[r²SCAN] Ca3Pt2Ag [P4/mmm]: ρ × λ (worst axis) = 19.9 ×10⁻¹⁶ Ω m²
[r²SCAN] Y2RhGa3 [Cm]: ρ × λ (worst axis) = 21.6 ×10⁻¹⁶ Ω m²
[r2SCAN+rVV10] GeAsTe2 [Pmmm]: ρ × λ (worst axis) = 9.98 ×10⁻¹⁶ Ω m²
[r²SCAN] CaAlGe [P63/mmc]: ρ × λ (worst axis) = 68.6 ×10⁻¹⁶ Ω m²
[r²SCAN] Ba2Ag2In3 [C2/m]: ρ × λ (worst axis) = 30.5 ×10⁻¹⁶ Ω m²
[r²SCAN] LaCo2Zn [Pmma]: ρ × λ (worst axis) = 23.8 ×10⁻¹⁶ Ω m², spin polarization P of the electric current = 51 %
[r²SCAN] Sr3UZr2N6 [C2/m]: ρ × λ (worst axis) = 36.2 ×10⁻¹⁶ Ω m²